Calculated properties

With r²SCAN, we obtain for an In atom (bonded to 6 O; 3.85 Å from the defect) at an O vacancy (charge 0; the missing O was bonded to 1 Ga and 3 Zn; nearest metals Zn at 1.6 Å, Ga at 1.7 Å, Zn at 2.3 Å, Zn at 2.5 Å and In at 3.2 Å) in amorphous 3:2:1 indium-gallium-zinc oxide (remark: such values missed their lab check, which had only other elements; a learned potential made the glass) a ¹¹⁵In quadrupolar coupling constant C_Q of 180 MHz and an EFG asymmetry parameter η of 0.61.

With DD-PBE0 on HSE06 geometries, we obtain for a zirconium atom occupying a silicon lattice site paired with a potassium interstitial (Zr_Si–Kᵢ) in α-quartz SiO₂ (charge 0, spin 1/2, about C1 symmetry, nucleus: Zr with 4 O at 1.98 to 2.03 Å, part of the defect and with the most spin) (remark: this charge is never the stable one) an atomic spin population (Voronoi partitioning) of 0.717 electrons.

With rev-vdW-DF2, we obtain for AlCpCl adsorbed on Al-terminated Ni2Al3(10-11) (remark: this method missed its lab check) a formation energy referenced to solid Al and gas-phase CH₄, HCl and H₂ of 3.14 eV.

With rev-vdW-DF2, we obtain for the dissociation of adsorbed N₂H₄ into adsorbed NH₂NH and H on CH₂CHCH₂-precovered Ru(0001) (2.9 CH₂CHCH₂ per nm²) (cell cross-section 1.02 nm^2) (remark: this method missed its lab check on clean surfaces' barriers; any barrier to entering the layer is left out) a transition-state energy referenced to the vapour-phase reactant of -0.41 eV.

Calculations on the cleavage of adsorbed SiCl₄ to adsorbed SiCl₃ plus adsorbed Cl on Ru/Si-terminated CsCl-type RuSi(110) precovered to 16.5 Ru per nm² (cell cross-section 0.97 nm^2) with harmonic transition-state theory on RPBE//rev-vdW-DF2 (remark: the program warned about an electronic state; the saddle is mainly another motion than the bond's breaking; may be too fast, as any rise to the separated fragments isn't counted; DFT didn't follow the whole path; further bonds break past the saddle; the reactant is unbound in this method, so this means little) yield a log10(k1/s⁻¹), forward step, T = 200 °C of 10.9, a log10(k1/s⁻¹), forward step, T = 300 °C of 11.1 and a log10(k1/s⁻¹), forward step, T = 400 °C of 11.3.

Calculations on an oxygen atom occupying an antimony lattice site (OSb) in AlSb (q = +1, O relaxed off-site, no electron–phonon scattering, defect density 1e20 cm⁻³) with PBEsol (partly with r2SCAN force constants) + T-matrix and Boltzmann transport (remark: the same calculation in r2SCAN missed its lab check on dopants that give free carriers; the defect's scattering is probably a little low) yield a mean phonon-defect scattering rate at 0.5 THz (force-constant perturbation only) of 0.73 ns⁻¹, a mean phonon-defect scattering rate at 1 THz (force-constant perturbation only) of 57 ns⁻¹, a mean phonon-defect scattering rate at 1.5 THz (force-constant perturbation only) of 98 ns⁻¹, a mean phonon-defect scattering rate at 2 THz (force-constant perturbation only) of 110 ns⁻¹ and a mean phonon-defect scattering rate at 3 THz (force-constant perturbation only) of 160 ns⁻¹.

With LAK ΔSCF on r2SCAN geometries, we obtain for an added F atom (bonded to 5 Ti at 2.18 to 2.41 Å; in the electrode's outer plane) at F on N's site (in the electrode's outer plane) in a stack of O-enriched TiN(001)/monoclinic ZrO₂(010)/TiN(001) heterostructure (O excess of 5.5 nm⁻²) (remark: atoms' shifts narrowly missed their lab check; one small model of the interface; the oxide's binding energies are probably too high) a F 1s XPS peak position in binding energy (EF = 0, calibrated to one measured peak) of 685.96 eV.

With r2SCAN+rVV10, we obtain for ZrO₂:(La,Mo) in the polar Pca2₁ phase, on 12.5% and 6.25% of cation sites respectively (no applied stress, one SQS realization with cell contents Zr₂₆La₄Mo₂O₆₄) an O effective coordination number of 3.0 and a mean bond distance of O to its bonded neighbours of 2.125 Å.

With rev-vdW-DF2, we obtain for gaseous Cu(tmeda)(C6F12O3) (C6F12O3 has SMILES [O-]C(OC([O-])(C(F)(F)F)C(F)(F)F)(C(F)(F)F)C(F)(F)F) (from the crystal with space group P1, 2 formula units per primitive cell) a dipole moment magnitude of 14.26 D, a mean Cu–O bond distance of 1.898 Å and a mean Cu–N bond distance of 2.058 Å.

With ωB97M-V//ωB97X-D3(BJ), we obtain for the vapor-phase ligand metathesis of HfH₂Cl₂ with SiH₄ giving HfH₃Cl and SiH₃Cl (remark: not checked against measurements; the saddle lies below the separated products) an activation enthalpy ΔH‡ at 298 K for the singlet pathway from isolated reactants of 105.6 kJ mol⁻¹.

With r²SCAN, we obtain for CoAl (Pm-3m) (in tension along [221], other stresses relaxed) (remark: run without spin, though a magnetic state lies lower at the highest stress) a transverse strain perpendicular to the loading direction and to [11̄0] at 1% tensile strain of -0.3 %, a transverse strain perpendicular to the loading direction and to [11̄0] at 2.5% tensile strain of -0.6 %, a transverse strain perpendicular to the loading direction and to [11̄0] at 5% tensile strain of -1.2 %, a transverse strain perpendicular to the loading direction and to [11̄0] at 7.5% tensile strain of -1.7 %, a transverse strain perpendicular to the loading direction and to [11̄0] at 10% tensile strain of -2.2 % and a transverse strain perpendicular to the loading direction and to [11̄0] at 12.5% tensile strain of -2.8 %.

Calculations on the reaction hfac* → CF3C(O)CC(CF3)O* + H* on Al/Cu-terminated η2-CuAl(001) (axes b < c < a) (hfac: hexafluoroacetylacetonate) with r2SCAN+rVV10//rev-vdW-DF2 (remark: not checked against measurements) yield a reaction energy E_rxn, non-interacting separate adsorbates of 0.75 eV.

With ωB97X-D3(BJ), we obtain for the vapor-phase ligand metathesis of Si(CH₃)₄ with GeH₄ giving SiH(CH₃)₃ and GeH₃CH₃ an entropy change of the reaction at 298 K and 1 bar of 28.3 J/(mol K) and a ΔZPVE from reactants to products of 3.6 kJ mol⁻¹.

Calculations on an adatom of Al on free-standing monolayer SnSe (puckered) with r2SCAN+rVV10 (remark: not checked against measurements) yield a neutral defect formation energy referenced to fcc Al of 1.85 eV.

Calculations on a bilayer of H-MoSeTe (Se-Mo-Te from the bottom) on H-MoSeTe (Te-Mo-Se from the bottom) in AbA CbC stacking (sites lettered from the bottom, anions in capitals) with DFT-LDA (remark: not checked against measurements) yield an absolute VBM position (referenced to the vacuum above) of -4.254 eV and a conduction band edge Ec relative to the vacuum level on the upper side of -3.789 eV.

Calculations on the aqueous cleavage of the Si-Si bond of SiH2-SiH2 in the ring SiH2(SiH2)5 (a cluster model of amorphous silicon) by HF (3 further explicit waters, etchant at 1 mol/L, associative path) with ωB97M-V/C-PCM//B3LYP-D4 (remark: this method missed its lab check) yield a free energy of activation ΔG_act (25 °C, max. rise from reactants or any prior minimum) of 110.5 kJ mol⁻¹ and a decadic logarithm of the Eyring–Polanyi rate per bond in s⁻¹ at 25 °C with etchant at 1 mol dm⁻³ of -6.6.

Calculations on the solute Pt on the (110) surface of Mo (Im-3m) (unreconstructed, with the step along [1-11], on the vicinal (5 4 -1) surface with terraces 11.5 Å wide, one Pt per 8.1 Å of step, with Pt as an adatom on the terrace) with GGA-PBEsol (remark: converged only to about 0.04 eV) yield a WF shift vs. the pristine surface of -0.09 eV.

With TASK, we obtain for Sn_Ga + F near the interface of amorphous HfO₂ on amorphous InGaZnO₄ (at a depth of 1.1 Å in amorphous InGaZnO₄ from interface 1) (remark: one site in one model; a metastable level in HSE06; the glass itself may hold the carrier; includes a wider rearrangement of the stack; the same calculation in HSE06 missed its lab check) a Fermi level above the amorphous InGaZnO₄ VBM at which charge states +1 and 0 have equal formation energy of 0.65 eV.

With DLPNO-CCSD(T)/CBS//B3LYP-D4 plus ωB97M-V/SMD solvation, we obtain for the solution-phase oxidation by HO₂⁻ of the Si–Si linkage in SiH(SiH₃)₂–SiH₃ (a cluster mimicking silicon, with water as solvent) (without extra explicit H₂O, c(etchant) = 1 mol/L, stepwise oxidation route) (remark: this method missed its lab check; the change with temperature is unreliable; with so few waters the barrier may be far off) a decadic logarithm of the Eyring–Polanyi rate per bond in s⁻¹ at 80 °C with etchant at 1 mol dm⁻³ of 7.9.

With r2SCAN+rVV10 on r2SCAN geometries, we obtain for densified a-SiO₂ with one extra Mo atom (+1 charge state, Fermi level at the middle of the gap, averaged over supercells using the most stable site in each) (remark: not checked against measurements; the glass is a bond-switching model) an E_sol (ref. bulk Mo) of 4.05 eV and an incorporation energy relative to an isolated Mo atom of -1.94 eV.

Calculations on an O atom (bonded to 2 In and 2 Zn; 3.90 Å from the defect) at interstitial H (charge +1; as a hydroxyl; nearest metals Zn at 2.4 Å, Zn at 2.4 Å, Zn at 2.6 Å, Zn at 2.6 Å and In at 2.6 Å) in amorphous In-Zn oxide (In:Zn = 1:3) with r²SCAN (remark: not checked against measurements; a learned potential made the glass; without the cell's charged background, about 0.2 eV higher per unit of positive charge; with the core hole its sign may differ) yield a ΔEB(O 1s, initial state) with respect to the pristine-film O average of 0.12 eV and an initial-state O 1s core-level shift (CLS) from the same atom's binding energy in the pristine structure of 0.02 eV.

Calculations on a Ga atom (bonded to 5 O; 2.75 Å from the defect) at interstitial H (charge +1; as a hydroxyl; nearest metals Ga at 2.3 Å, Ga at 2.6 Å, Ga at 2.7 Å, Ga at 2.7 Å and Ga at 2.9 Å) in a-Ga₂O₃ with HSE06 on r2SCAN geometries (remark: such values missed their lab check; a learned potential made the glass) yield a ⁷¹Ga QCC (C_Q) of 19.0 MHz.

With PBEsol ΔSCF on r2SCAN+rVV10 geometries, we obtain for a surface Zr atom (bonded to 7 O, and to F of the adsorbate; 1.5 Å below the adsorbate-free surface's top heavy atom) beside intact adsorbed HF on monoclinic ZrO₂(1̄11) hydroxylated to 4.5 bridged OH groups/nm² (at a coverage of 0.75/nm²) (remark: its lab check passed, but had no case like this; its calibration, in a metal, may not carry over; at best metastable, as a reacted form is lower; less sure for a transition metal in a compound) a binding energy Eb of the zirconium 3d5/2 level with respect to the vacuum level of the surface without adsorbates (calibrated to one measured line) of 186.15 eV.

With harmonic transition-state theory on rev-vdW-DF2, we obtain for the reaction Al(CH3)3* + NiCl2* → Al(CH3)3Cl* + NiCl* on Al-terminated NiAl(100) (remark: this method missed its lab check on barriers; a bond is so stretched that an adsorbate may be little more than its pieces; only an estimate, as no saddle converged; further bonds break past the saddle) a log10 of the reverse rate constant in s⁻¹ at 300 °C, per site at unit coverages of 12.3.

With harmonic transition-state theory on rev-vdW-DF2, we obtain for the reaction SiF2N(CH3)2* → N(CH3)2* + SiF2* on Si/Ti-terminated Ti5Si3(0001) (remark: this method missed its lab check on barriers; the program warned about an electronic state; the barrier may be too low, as DFT didn't follow the whole path) a log10(k1/s⁻¹), forward step, T = 200 °C of 0.5, a log10(k1/s⁻¹), forward step, T = 300 °C of 2.7, a log10(k1/s⁻¹), forward step, T = 400 °C of 4.2 and a log10 of the reverse rate constant in s⁻¹ at 300 °C, per site at unit coverages of 1.9.

With optB88-vdW//rev-vdW-DF2, we obtain for cyclo[CH(CH₃)CH₂CH₂CH₂CH₂]* → cyclo[C(CH₃)CH₂CH₂CH₂CH₂]* + H* on the Si-terminated ZrSi₂(021) surface (axes c < a < b) (remark: not checked against measurements) a reaction energy E_rxn, non-interacting separate adsorbates of -0.37 eV.

Calculations on the etch step Cl2(g) → Cl (on 1 La) + Cl (on 2 La and 1 O) (Cl2 breaking its Cl-Cl bond) on hexagonal La₂O₃, clean (0001) surface (supercell cross-section 1.20 nm²) with rev-vdW-DF2//r2SCAN+rVV10 (remark: not checked against measurements; the molecule's bond ends only stretched, and its full parting wasn't followed) yield a reaction energy ΔEr (product relative to isolated reactants) of -1.06 eV.

Calculations on F at an interstitial site in amorphous In-Zn oxide (In:Zn = 5:1 at. ratio) (per-site values, averaged) with HISS + transition-state theory with r2SCAN prefactors (remark: a learned potential made the glass; not checked against measurements; a lower hop is often missed; one hop doesn't show how mobile it is) yield a log10 k_hop for F relocating by its lowest-barrier hop, k in s⁻¹, q = -1, 100 °C of -1.2, a log10 k_hop for F relocating by its lowest-barrier hop, k in s⁻¹, q = -1, 250 °C of 2.8 and a log10 k_hop for F relocating by its lowest-barrier hop, k in s⁻¹, q = -1, 400 °C of 5.0.

Calculations on (0001)-oriented GaN with OH (θ = 0.75) and H₂O (θ = 0.25) preadsorbed on separate top Ga atoms, plus HF adsorbed at an areal density of 1.0 × 10¹⁴ cm⁻² (1.05 nm^2 surface supercell) with HSE06//r2SCAN+rVV10 (remark: a rebuilt layer, which a real surface needn't reach; the polar slab has an unscreened field; the starting surface has a lower form) yield a CBM of the slab's upper half vs. vacuum of -3.42 eV.

With HISS, we obtain for N vacancy close to the GaN(0001)/Al₂O₃ interface (in the GaN, 0.9 Å away from interface 2 with Al₂O₃, nitrogen face (0001̄)) (remark: one site in one model; includes a wider rearrangement of the stack; a lower state of another sort isn't counted; the same calculation in HSE06 missed its lab check) an Et − Ev (+3/+1), GaN of 0.96 eV.

With r²SCAN, we obtain for an O atom (bonded to 3 Ga; 2.49 Å from the defect) at an O vacancy (charge +2; the missing O was bonded to 2 Ga and 1 Zn; nearest metals Ga at 1.8 Å, Zn at 2.3 Å, Ga at 2.4 Å, Ga at 3.1 Å and Ga at 3.1 Å) in amorphous gallium-zinc oxide (2:1 Ga:Zn) (remark: not checked against measurements; a learned potential made the glass; without the cell's charged background, about 0.2 eV higher per unit of positive charge; with the core hole its sign may differ) a ΔEB(O 1s, initial state) with respect to the pristine-film O average of 0.65 eV and an initial-state O 1s core-level shift (CLS) from the same atom's binding energy in the pristine structure of 0.29 eV.

With RPBE on r2SCAN geometries, we obtain for one impact of a neutral 25 eV He atom on rearranged amorphous Si₃N₄ with F and NH (normal incidence, aimed 0.1 Å from the highest Si atom, on a line passing 0.69 Å from an F 0.6 Å above the top and 0.10 Å from an Si 0.8 Å below the top, slab at 0 K, at the moment of greatest force on the projectile) (remark: not checked against measurements; one trajectory, not a mean; a learned potential made the glass) a potential energy U, with U = 0 for the slab at rest and the projectile infinitely far away of 11.72 eV.